First-principles data

Within HSE06, Sc at the Zr position next to Nb at the Zr position (Sc_Zr–Nb_Zr) in m-zirconium dioxide (charge -1, spin 1/2, about C1 symmetry, nucleus: Sc with 7 O at 2.07 to 2.32 Å, part of the defect, 3.87 Å from the atom with the most spin) (remark: not checked against measurements) is found to have an eQV_zz/h at the ⁴⁵Sc nucleus of -8.90 MHz and an EFG asymmetry (V_xx − V_yy)/V_zz of 0.79.
Interstitial O at the 1/2⟨111⟩ 71° mixed dislocation in Nb (Im-3m) (Burgers vector 1/2⟨111⟩, line along ⟨111⟩, glide plane (110), one defect per 8.5 Å of line) was studied in PBEsol, where its O nearest-neighbour distance in bulk equals 2.03 Å and its q_Löwdin(O), bulk equals -0.52 e.
Within LC-ωPBE-D3(BJ)/SMD//B3LYP-D4, the aqueous cleavage of the Si-N bond of Si(OSiH3)2(NH2)-NHSiH3 (a cluster model of silicon oxynitride) by H3PO4 with H3O⁺ (3 further explicit waters, etchant at 1 mol/L, its parts already together, associative path) (remark: this method missed its lab check; the change with temperature is unreliable; probably overstates the barrier, as another protonated group would leave first; ωB97M-V's Si-N barriers are far below those from measured etch rates) is found to have a log10 of the Eyring rate constant per bond (s⁻¹) at 80 °C and 1 M preassociated etchant of 9.4 and a log10 of the Eyring rate constant per bond (s⁻¹) at 160 °C and 1 M preassociated etchant of 10.2.
Within HSE06 at r2SCAN's lattice, Y at the Hf position next to B at the Si position (Y_Hf–B_Si) in tetragonal hafnium silicate (I41/amd) (charge 0, Cs symmetry, local vibrational mode: the 2nd highest of 3) (remark: its lab check passed, but had no case like this; may lie within the host's longitudinal optical band) is found to have a mode frequency (harmonic) of 1181 1/cm.
Within RPBE//rev-vdW-DF2, the reaction SiF* → F* + Si* on Si-terminated HfSi(210) (axes b < c < a) is found to have a barrier height from the adsorbed reactant to the transition state of 0.13 eV.
Within rev-vdW-DF2, CH3O adsorbed on the (10-15) face of ruthenium already covered with 1.8 cyclopentadienyl ligands per square nanometer (slab area 1.69 × 10⁻¹⁴ cm² per cell) is found to have a nearest surface Ru distance from adsorbate O of 2.08 Å, a C–H bond length in the adsorbate of 1.10 Å and a C–O bond length in the adsorbate of 1.43 Å.
Vacancy-assisted Cd migration in hexagonal tantalum nitride (P-62m) (substitutional on the Ta site, paired with V_Ta) was studied in PBEsol on r2SCAN geometries (remark: not checked against measurements; may not be converged with the cell's size), where its solute–vacancy binding enthalpy at 0 K (positive when the pair is bound) equals 0.22 eV.
Within r²SCAN, an O atom (bonded to 2 In and 2 Ga; to 1 In and 2 Ga without the defect; 3.10 Å from the defect) at interstitial H (charge -1; as a hydroxyl; nearest metals In at 2.1 Å, In at 2.4 Å, In at 2.4 Å, In at 2.7 Å and In at 2.8 Å) in a-InGaO (In:Ga = 2:1) (remark: such values missed their lab check; a learned potential made the glass; the structure isn't a minimum in HSE06; it may ionize in a larger cell; metals trap two of the electrons, and in HSE06 such forms are almost never as stable as charge +1) is found to have a C_Q(¹⁷O) of -4.59 MHz and an electric-field-gradient (EFG) asymmetry η of 0.55.
Within RPBE on rescaled PBEsol geometries, the solute Ge on the (110) surface of Mo (Im-3m) (unreconstructed, with the step along [1-11], on the vicinal (5 4 -1) surface with terraces 11.5 Å wide, one Ge per 8.1 Å of step, relative to Ge in place of a top-layer Mo atom in the terrace's middle) (remark: not checked against measurements) is found to have a relative energy of the solute on a step-edge Mo lattice site of -0.30 eV, a site energy E_site of an impurity substituting for an outermost-layer Mo atom at the bottom of the step of 0.99 eV, a site energy of the solute adsorbed at the step, with a bulk reservoir for the extra molybdenum atom of -0.08 eV and a terrace adatom site energy E_site (bulk reference for the extra host Mo atom) of 0.53 eV.
Within r²SCAN, Cu substituted for Si at the Σ3 (112)[1-10] STGB in cubic fluorite-type CoSi2 (Si substitutional site, 1.2 Å off the boundary plane, 1 solute/1.04 nm²) (remark: not checked against measurements) is found to have a bulk-to-segregation-site energy difference for the solute, substitutional in bulk CoSi2 as reference (negative = exothermic segregation) of -0.59 eV.
Within HISS, Tc at the Ti position (Tc_Ti) in tetragonal STO (I4/mcm) (total spin moment of 2 μB in the +1 charge state and 3 μB in the 0 charge state) (remark: depends on the cell's size; may include a distortion of the host itself; such values missed their lab check) is found to have a Franck–Condon energy E_FC in final charge state +1, from the ground-state geometry of initial charge state 0 of 1.06 eV, an electron–phonon coupling strength (Huang–Rhys factor) in charge state +1, from the geometry of charge state 0 of 20, an effective phonon energy at charge +1, +1/0 configuration coordinate of 44 meV, a Franck–Condon energy E_FC in final charge state 0, from the ground-state geometry of initial charge state +1 of 1.09 eV, an electron–phonon coupling strength (Huang–Rhys factor) in charge state 0, from the geometry of charge state +1 of 21 and an effective phonon energy at charge 0, +1/0 configuration coordinate of 45 meV.
The recoil ejection of HfCl from the surface of initially bare amorphous HfO2, with O replaced by 2 Cl at 2.5 per nm² (HfCl (bridging ligands included) given a 19.79 eV kick normal to and out of the surface, 3 Hf-O, 3 Hf-Cl and 1 Cl-Hf bonds to the surface, Hf lying 3.63 Å below the top atom, 1.19 nm² lateral cell, 0 K, one MD run, desorbing fragment = kicked atoms with retained ligands, minus any that broke loose) was studied in r2SCAN molecular dynamics (remark: may be off, as the trajectory didn't conserve energy well; a learned potential made the glass), where its Δz_frag at t = 13.94 fs equals 0.57 Å, its Δz_frag at t = 25.82 fs equals 1.01 Å, its Δz_frag at t = 40.99 fs equals 1.51 Å, its Δz_frag at t = 58.67 fs equals 2.01 Å, its Δz_frag at t = 79.24 fs equals 2.52 Å and its Δz_frag at t = 103.26 fs equals 3.03 Å.
Within PBEsol ΔSCF on r2SCAN+rVV10 geometries, an O atom (in C3CoNO4; bonded to C and Co) of reacted Co(CO)3(NO) (split into C2CoNO3 (on Ir) and CO (on Ir and O)) on Ir(111), with a quarter layer of O in fcc hollows (2×2) (coverage 0.98 per nm²) (remark: not checked against measurements; other products may be lower) is found to have an O 1s BE shift (after adding the work function of the surface without adsorbates, reference: O attached to C in Co(CO)3(NO) vapor) of -3.42 eV.
Within r²SCAN, O-vacancy defect near the interface of an amorphous Al2O3 film on amorphous SiO2 (within non-crystalline Al2O3, 1.2 Å from interface no. 1) (remark: one site in one model; a metastable level in HSE06; the glass itself may hold the carrier; includes a wider rearrangement of the stack; an unsure charge correction; a lower structure may be missing; the same calculation in HSE06 missed its lab check) is found to have a (+2/+1) charge transition level above the VBM of amorphous Al2O3 of 3.44 eV.
Within r2SCAN+rVV10, the reaction AsHC(CH3)3* → AsH* + H* + CH2C(CH3)2(g) (β-hydride elimination; the group's β H atom goes to a surface Sb atom that is three or more bonds from its site) at two bonded surface atoms (Ga-AsHC(CH3)3 and Sb-H) on GaSb (110) surface, otherwise clean (slab model with a 1.58 nm² lateral cell) (remark: not checked against measurements) is found to have an energy of reaction to the separated products of 2.37 eV.
Within RPBE, a hafnium adatom on platinum (111) (remark: the same calculation in r2SCAN+rVV10 missed its lab check on metal adatoms) is found to have an adatom adsorption energy, E_ads = E(slab+atom) − E(slab) − E(atom) of -7.468 eV.
Within PBEsol on r2SCAN geometries, dissolved Ge in hexagonal vanadium nitride (P-6m2) (chemical potentials bounded by the elemental phases or spontaneous vacancy formation, competing compounds not considered) (remark: the same calculation in r2SCAN missed its lab check; this route is in doubt) is found to have an activation energy for V-vacancy-mediated diffusion at equilibrium under V-rich conditions, referenced to the most stable site of 7.65 eV, an equilibrium activation energy for diffusion by the N vacancy mechanism, relative to its most stable site (V-rich limit) of 4.31 eV, an equilibrium activation energy for diffusion by the V vacancy mechanism, relative to its most stable site (N-rich limit) of 4.42 eV and an equilibrium activation energy for diffusion by the N vacancy mechanism, relative to its most stable site (N-rich limit) of 12.11 eV.
Within rev-vdW-DF2//r2SCAN+rVV10, the reaction C2H5* + H* → C2H6(g) (recombinative desorption) at two neighbouring top atoms (N-C2H5 and N-H) on otherwise H-terminated GaN(000-1) (H coverage of 3/4 monolayer, surface supercell of 1.05 nm²) (remark: r2SCAN+rVV10 missed its lab check on barriers; a spin crossing wasn't calculated; its electronic state is in doubt) is found to have an E_a of 3.86 eV and a ΔE‡_rev (adsorbed products) of 0.19 eV.
Within r2SCAN+rVV10, a bilayer of BiTeBr (Te-Bi-Br from the bottom) on BiTeBr (Br-Bi-Te from the bottom) in AcB AcB stacking (stacking sequence read from the bottom up, capital letters denote anions) (remark: not checked against measurements) is found to have a vacuum-aligned VBM at Γ (upper-side vacuum) of -6.309 eV, a wavefunction weight on layer 1 from the bottom at the valence band edge E_v of 50 %, a wavefunction weight on layer 2 from the bottom at the valence band edge E_v of 50 %, an E_CBM(Γ) − E_vac (top side) of -4.852 eV, a layer 1 contribution to the CBM (layers counted from the bottom) of 50 % and a layer 2 contribution to the CBM (layers counted from the bottom) of 50 %.
Within HSE06 on r2SCAN geometries, an O vacancy with one H 3.4 Å away (charge 0; as H on metal; the missing O was bonded to 2 In and 2 Ga; the metals nearest to the vacant site are Ga at 1.9 Å, In at 2.0 Å, Zn at 2.2 Å, Ga at 2.9 Å and Zn at 3.7 Å) in a-In–Ga–Zn–O with cation ratio In:Ga:Zn = 3:2:1 (remark: not checked against measurements; a learned potential made the glass; this form is never the stable one in HSE06) is found to have a root-mean-square width of the entire electron spin resonance spectrum arising from indium, gallium and hydrogen hyperfine interactions of 69.9 mT, a standard deviation σ of the entire In, Ga and H hyperfine pattern in ESR after removing the nucleus with the largest contribution of 42.3 mT and a participation ratio P of the spin distribution (~170-atom cell, whole cell = 1) of 0.037.
Within HSE06, Zn on Si's site in 3C-SiC (F-43m) (3C polytype, charge +1, spin 3/2, about Td symmetry, nucleus: Si with 4 C at 1.87 to 1.89 Å, 1.87 Å from the atom with the most spin, mean of 12 alike) (remark: the isotropic part lacks core polarization) is found to have a ²⁹Si principal hyperfine coupling constant (smallest in magnitude) of 6.75 MHz, an intermediate-magnitude principal value of the ²⁹Si hyperfine tensor of 8.19 MHz and a ²⁹Si HF tensor principal value A_ii (largest in magnitude) of 8.46 MHz.
RhF4 on Al/Rh-terminated RhAl(110) with 7.9 preadsorbed C atoms/nm² (slab area 1.01 × 10⁻¹⁴ cm² per cell) was studied in rev-vdW-DF2 (remark: this method missed its lab check on clean surfaces; the surface itself rearranges; the layer rearranges into a lower form than its reference; the layer has a lower arrangement that the search missed; may include a further rebuilding of the surface; the layer is metastable), where its adsorption energy, with more negative values meaning stronger binding equals -8.99 eV and its weakening of adsorption relative to the clean surface (positive if weaker) equals -2.44 eV.
The etch step (*O)3Si(OH) + H2O(g) → (*O)2Si(OH)2 + *OH (H2O breaking the Si-O back bond) on α-quartz SiO2(10-10) with 7.6 vicinal silanols per nm² (1.31 nm² cell) was studied in HSE06-D3(BJ)//r2SCAN+rVV10 with a CCSD(T) cluster correction (remark: r2SCAN+rVV10 missed its lab check on barriers), where its E_act (adsorbed reactants → TS) equals 2.26 eV, its TS energy relative to isolated reactants equals 1.64 eV and its reverse barrier equals 1.44 eV.
Within r2SCAN on r2SCAN+rVV10 geometries, intact adsorbed Hf(NMe2)4 on OH/H2O-terminated AlN(0001) (3:1, one adsorbate on each top Al atom) (surface coverage 1.00 nm⁻²) (remark: the slab has an unscreened polarization field; the surface is metastable, as it has a lower form; at best metastable, as a reacted form is lower) is found to have an adsorbate-induced vacuum level shift relative to the adsorbate-free surface of -0.14 eV.
Within HSE06 on r2SCAN geometries, the metal with the most spin at an O vacancy holding one H (charge 0; with one electron trapped on metals) in amorphous InGaZnO4 with a low mass density of 5.53 g cm⁻³ (remark: not checked against measurements; a learned potential made the glass; this method's Ga and In couplings were 30 to 70% too small in two measured radicals; the isotropic part lacks core polarization; such forms are almost never the stable ones; some sites may ionize in a larger cell; some sites aren't minima in HSE06) is found to have an average ⁶⁹Ga A_iso over 4 sites where that is Ga of 2178 MHz, an isotropic ⁶⁹Ga hyperfine coupling, lowest of 4 sites where that is Ga of 1380 MHz, an isotropic ⁶⁹Ga hyperfine coupling, highest of 4 sites where that is Ga of 3327 MHz and a 1σ scatter of the ⁶⁹Ga Fermi contact term A_iso across 4 sites where that is Ga of 920 MHz.
a bilayer of GaSe-type In2SeTe (Se-In-In-Te from the bottom) on GaSe-type In2SeTe (Te-In-In-Se from the bottom) in AbbA CbbC stacking (sites lettered from the bottom, anions in capitals) was studied in r2SCAN+rVV10 (remark: not checked against measurements), where its VBM energy at 0.12 of the way from Γ to K, with the vacuum level above the slab set to zero equals -5.431 eV, its wavefunction weight on layer 1 from the bottom at the valence band edge E_v equals 50 %, its wavefunction weight on layer 2 from the bottom at the valence band edge E_v equals 50 %, its E_CBM(Γ) − E_vac (top side) equals -4.251 eV, its layer 1 contribution to the CBM (layers counted from the bottom) equals 50 % and its layer 2 contribution to the CBM (layers counted from the bottom) equals 50 %.
An O atom (bonded to 1 Ga and 3 Zn; 3.27 Å from the defect) at interstitial H (charge -1; as H on metal; nearest metals Zn at 1.6 Å, Zn at 1.7 Å, Ga at 2.5 Å, Zn at 2.9 Å and Zn at 2.9 Å) in amorphous Ga-Zn oxide (Ga:Zn = 1:2) was studied in HSE06 on r2SCAN geometries (remark: such values missed their lab check; a learned potential made the glass; usually not the lowest form at this charge; includes a lasting rearrangement of the glass; the sign means little, as η is near 1), where its C_Q(¹⁷O) equals 2.14 MHz.
a bilayer of GaSe-type Ga2SSe (Se-Ga-Ga-S from the bottom) on PtSe2 sliding from AbC AbbA to AbC BccB stacking (sites lettered from the bottom, anions in capitals, strained to a common lattice) was studied in rev-vdW-DF2 (remark: not checked against measurements; sensitive to the choice of valence shells), where its interlayer binding energy (in AbC AbbA stacking) equals 17.50 meV/Å², its per-cell sliding energy barrier out of AbC AbbA stacking equals 17.60 meV per unit cell, its ΔE_slide/A out of AbC AbbA stacking equals 1.483 meV/Å², its energy barrier to sliding out of AbC BccB stacking equals 14.75 meV per unit cell and its peak interlayer shear stress (out of AbC AbbA stacking) equals 365 MPa.
An O atom (bonded to 3 Ga and 1 Zn; 2.95 Å from the defect) at an O vacancy (charge 0; the missing O was bonded to 2 Ga; nearest metals Ga at 1.7 Å, Ga at 1.7 Å, Zn at 2.7 Å, Ga at 2.9 Å and Zn at 3.1 Å) in a-In–Ga–Zn–O with cation ratio In:Ga:Zn = 1:4:1 was studied in HSE06 on r2SCAN geometries (remark: such values missed their lab check; a learned potential made the glass; the sign means little, as η is near 1), where its C_Q(¹⁷O) equals 1.80 MHz.
A C atom (bonded to 1 O at 1.43 Å and 3 Si at 1.90 to 1.95 Å; 3.0 Å from the defect's centre; 0.8 Å into the 4H-SiC from the interface at the C face (000-1) of 4H-SiC) at interstitial H (charge +1; at the interface at the C face (000-1) of 4H-SiC) in a stack of nitrided 4H-SiC/SiO2 stack with (0001) and (000-1) interfaces was studied in PBEsol ΔSCF on HSE06 geometries (remark: atoms' shifts narrowly missed their lab check; one small model of the interface), where its C 1s CLS vs. the same atom with the defect absent equals 0.48 eV, its C 1s chemical shift due to initial-state effects, relative to the same atom in the defect-free system equals 0.51 eV and its C 1s chemical shift due to final-state effects, relative to the same atom in the defect-free system equals -0.03 eV.
Within HSE06, Lu_Mo in free-standing monolayer 2H-MoS2 (remark: such sites, shapes and spins missed their lab check) is found to have a net spin polarization N_↑ − N_↓ in the -2 charge state of 1 μB, a d(Lu–S) to the nearest neighbour at q = -2 of 2.57 Å and a Bader charge of Lu for the defect in charge state -2 of 1.74 e.
An O atom (bonded to 1 In and 3 Zn at 1.95 to 2.14 Å) in amorphous In-Zn oxide (In:Zn = 1:3) (defect-free, quenched sample 7) was studied in r²SCAN (remark: such values missed their lab check; a learned potential made the glass), where its C_Q(¹⁷O) equals 1.70 MHz and its electric-field-gradient (EFG) asymmetry η equals 0.75.